compound & symmetry & case & functional & result \\
\hline
Ni₁₀Zn₃Si₃ & Amm2 & +0.75% isotropic strain within the (010) plane & MACE-MPA-0 (machine-learned potential) & volume 11 Å^3/atom \\
WV₂ReS₈ & Pmm2 & cell parameters taken from WMo₂ReS₈ & r2SCAN+D3(BJ) & mean nearest-neighbor separation 2.358 Å; average distance from the V site to its 6 nearest neighbors 2.353 Å \\
LaLuAl2O6 & P4/mmm & - & SevenNet-l3i5 (machine-learned potential) & lowest zone-center optical phonon frequency (negative if imaginary) -117.6 cm^-1 \\
In₄B₄As₃P₅ & Pmm2 & - & DFT-PBEsol & D_calc 4.967 g cm⁻³; mean nearest-neighbor separation 2.195 Å; a-axis lattice constant 3.605 Å; b-axis lattice constant 3.637 Å; unit cell dimension c 22.49 Å; average distance from the P site to its 2 nearest neighbors 2.082 Å \\
Mg₃Cd₂O₅ & Immm & - & MACE-MPA-0+D3(BJ) (machine-learned potential) & volume 11 Å^3/atom \\
CsLuS₂O₈ & C2/m & +0.5% isotropic strain within the (100) plane & PBE+D3 & computed minimum direct band gap 5.628 eV \\
B₂NP & P3m1 & uniaxially strained by -0.5% along [11̄00] & GFN1-xTB (tight binding) & computed minimum direct band gap 1.174 eV \\
HfZrTi₂Si₄ & Pm & - & PET-OMAD-S (machine-learned potential) & compression modulus 143 GPa \\